At the PBEsol level, Sr2TiPtO6 (space group I4/m) shows a ΔE_f of -2.45 eV/atom. At the PBEsol level, Se3Sr2 (space group P-1, No. 2) shows a ΔE_f of -1.57 eV/atom. At the rev-vdW-DF2 level, germanium(IV) selenide (space group P6_3/mmc, No. 194) shows a ΔE_f of 0.03 eV/atom. In the lab, GeSe2 (phase not stated) shows a formation enthalpy of -90 kJ/mol (298 K). According to SevenNet-0 (machine-learned potential), Ca3Cd2Ge4 (space group C2/m, No. 12) has a ΔE_f of -0.48 eV/atom. According to rev-vdW-DF2, CuSiY (space group P6_3/mmc, No. 194) has a ΔE_f of -0.71 eV/atom. At the revTPSS level, Zr2CrAg (space group P4/mmm) shows a ΔE_f of 0.04 eV/atom. At the r2SCAN+D3(BJ) level, Nb2S4Se2W (space group P3m1, No. 156) shows a ΔE_f of -1.04 eV/atom. According to r²SCAN, YSeS (space group Cm) has a ΔE_f of -1.91 eV/atom. At the PET-OMat-S (machine-learned potential) level, Al2In3P5 (space group P4/mmm, No. 123) shows a ΔE_f of 0.07 eV/atom. According to LDA, Mo2S3Te5V2 (space group P3m1, No. 156) (remark: doubtful: it includes the strain energy of another functional's geometry) has a ΔE_f of -0.53 eV/atom. According to PET-OMAD-S (machine-learned potential), sodium tetrathioarsenate (space group I-42m, No. 121) (remark: doubtful: it relaxed to a cell whose proportions differ from the given one's by over 8%) has a ΔE_f of -0.69 eV/atom. At the PBEsol level, Co3Mn2Ni2Pt (space group Pmm2, No. 25) shows a ΔE_f of -0.03 eV/atom.